Computed values

compound  space group  case  theory  remark  result  experiment
CaCuAuSn2  P2/c  2 + 2 superlattice  PET-MAD-S 1.6 (machine-learned potential)  -  Voigt–Reuss–Hill shear modulus 21.20 GPa; modulus of elasticity (Hill average) 57.53 GPa; isotropic Poisson ratio (VRH) 0.357; polycrystalline P-wave velocity 3.489 km s⁻¹; polycrystalline shear wave velocity 1.646 km s⁻¹; Debye temperature from elastic constants 194.4 K  -
Co₂Cu  #139  -  EAM (force field)  -  Voigt–Reuss–Hill shear modulus 61.56 GPa; modulus of elasticity (Hill average) 162.9 GPa; stiffness matrix element C11 266.5 GPa; stiffness matrix element C12 66.96 GPa; stiffness matrix element C13 130.7 GPa; stiffness matrix element C33 195.8 GPa  -
NaCuMnTeSe  P3m1  1 + 1 superlattice  SevenNet-0 (machine-learned potential)  -  Voigt–Reuss–Hill shear modulus 11.18 GPa; modulus of elasticity (Hill average) 30.01 GPa; stiffness matrix element C11 52.90 GPa; stiffness matrix element C12 31.32 GPa; stiffness matrix element C13 18.09 GPa; stiffness matrix element C33 47.05 GPa  -
Ta3FeNi  Cmme  2 + 2 superlattice  PET-OMat-S (machine-learned potential)  -  Voigt–Reuss–Hill shear modulus 48.42 GPa; modulus of elasticity (Hill average) 133.6 GPa; isotropic Poisson ratio (VRH) 0.380; polycrystalline P-wave velocity 4.200 km s⁻¹; polycrystalline shear wave velocity 1.849 km s⁻¹; Debye temperature from elastic constants 249.7 K  -
AlGaTeSSe  #7  superlattice, 2/2 stacking  PET-OMAD-S (machine-learned potential)  -  Voigt–Reuss–Hill shear modulus 14.80 GPa; modulus of elasticity (Hill average) 36.81 GPa; isotropic Poisson ratio (VRH) 0.244; polycrystalline P-wave velocity 3.323 km s⁻¹; polycrystalline shear wave velocity 1.934 km s⁻¹; Debye temperature from elastic constants 210.0 K  -
SnS₂ (tin disulfide)  #122  -  PBEsol  -  Voigt–Reuss–Hill shear modulus 7.23 GPa; modulus of elasticity (Hill average) 18.15 GPa; stiffness matrix element C11 22.77 GPa; stiffness matrix element C12 1.07 GPa; stiffness matrix element C13 17.17 GPa; stiffness matrix element C33 30.16 GPa  -
ScCu2Ag2Sn  P-4m2  2 + 2 superlattice  PET-OMat-S (machine-learned potential)  doubtful: it relaxed to a cell whose proportions differ from the given one's by over 8%  Voigt–Reuss–Hill shear modulus 13.90 GPa; modulus of elasticity (Hill average) 39.65 GPa; isotropic Poisson ratio (VRH) 0.426; polycrystalline P-wave velocity 3.676 km s⁻¹; polycrystalline shear wave velocity 1.321 km s⁻¹; Debye temperature from elastic constants 171.8 K  -
MnFe₂Ge  #123  -  PET-OMat-S (machine-learned potential)  -  Voigt–Reuss–Hill shear modulus 67.41 GPa; modulus of elasticity (Hill average) 178.3 GPa; stiffness matrix element C11 223.3 GPa; stiffness matrix element C12 161.9 GPa; stiffness matrix element C13 138.1 GPa; stiffness matrix element C33 197.0 GPa  -
K2Au4AsP  Pc  2 + 2 superlattice  PET-OMat-S (machine-learned potential)  doubtful: it relaxed to a cell whose proportions differ from the given one's by over 8%  Voigt–Reuss–Hill shear modulus 4.81 GPa; modulus of elasticity (Hill average) 13.54 GPa; isotropic Poisson ratio (VRH) 0.407; polycrystalline P-wave velocity 2.244 km s⁻¹; polycrystalline shear wave velocity 0.890 km s⁻¹; Debye temperature from elastic constants 93.42 K  -
Sr2AgPdAu8  P-6m2  1 + 1 superlattice  PET-MAD-S 1.6 (machine-learned potential)  -  Voigt–Reuss–Hill shear modulus 29.24 GPa; modulus of elasticity (Hill average) 79.57 GPa; stiffness matrix element C11 122.8 GPa; stiffness matrix element C12 70.71 GPa; stiffness matrix element C13 79.09 GPa; stiffness matrix element C33 165.9 GPa  -
Ta₂Cu₃Ni₃  #187  -  EAM (force field)  -  Voigt–Reuss–Hill shear modulus 72.09 GPa; modulus of elasticity (Hill average) 193.3 GPa; stiffness matrix element C11 321.8 GPa; stiffness matrix element C12 165.2 GPa; stiffness matrix element C13 125.4 GPa; stiffness matrix element C33 341.4 GPa  -
InGaP₂  #156  superlattice, 1/1 stacking  GFN1-xTB (tight binding)  -  Voigt–Reuss–Hill shear modulus 32.90 GPa; modulus of elasticity (Hill average) 85.50 GPa; isotropic Poisson ratio (VRH) 0.299; empirically estimated Vickers hardness 4.968 GPa; polycrystalline P-wave velocity 5.204 km s⁻¹; polycrystalline shear wave velocity 2.784 km s⁻¹  -
TiV₂Mo  #71  -  PET-OMat-S (machine-learned potential)  -  Voigt–Reuss–Hill shear modulus 39.55 GPa; modulus of elasticity (Hill average) 109.6 GPa; isotropic Poisson ratio (VRH) 0.386; polycrystalline P-wave velocity 5.567 km s⁻¹; polycrystalline shear wave velocity 2.400 km s⁻¹; Debye temperature from elastic constants 328.4 K  -
Hf2Cu3  P4/nmm  -  SevenNet-0 (machine-learned potential)  -  Voigt–Reuss–Hill shear modulus 27.74 GPa; modulus of elasticity (Hill average) 78.07 GPa; stiffness matrix element C11 156.8 GPa; stiffness matrix element C12 128.9 GPa; stiffness matrix element C13 128.1 GPa; stiffness matrix element C33 178.9 GPa  Hf2Cu3 (amorphous): Young's modulus 120 GPa (metallic glass, compression test)
Rh₄Cu  #139  -  MACE-MPA-0 (machine-learned potential)  -  Voigt–Reuss–Hill shear modulus 103.7 GPa; modulus of elasticity (Hill average) 269.0 GPa; stiffness matrix element C11 402.2 GPa; stiffness matrix element C12 121.6 GPa; stiffness matrix element C13 176.2 GPa; stiffness matrix element C33 259.1 GPa  -
AgScS₂  #122  -  MACE-MPA-0 (machine-learned potential)  -  Voigt–Reuss–Hill shear modulus 7.70 GPa; modulus of elasticity (Hill average) 21.94 GPa; stiffness matrix element C11 52.27 GPa; stiffness matrix element C12 46.03 GPa; stiffness matrix element C13 47.42 GPa; stiffness matrix element C33 53.62 GPa  -